{"formula": "chalcopyrite zinc tin nitride", "sg": "#122", "xc": "r²SCAN", "maximum longitudinal piezoelectric coefficient e_33* [C/m²]": 0.57, "max. longitudinal piezo coefficient d [pC/N]": 2.8, "largest piezoelectric shear constant d [pC/N]": 5.2, "hydrostatic d coefficient magnitude [pC/N]": 0.0, "piezoelectric voltage constant g_33 maximized over crystal orientation [mV m/N]": 22.8, "max. thickness-mode k² [%]": 0.9}
{"formula": "hexagonal Y4MnOS6", "sg": "#186", "xc": "r2SCAN and HSE06", "maximum longitudinal piezoelectric coefficient e_33* [C/m²]": 0.58, "max. longitudinal piezo coefficient d [pC/N]": 8.8, "largest piezoelectric shear constant d [pC/N]": 22.2, "hydrostatic d coefficient magnitude [pC/N]": 1.2, "piezoelectric voltage constant g_33 maximized over crystal orientation [mV m/N]": 45.7, "max. thickness-mode k² [%]": 1.5}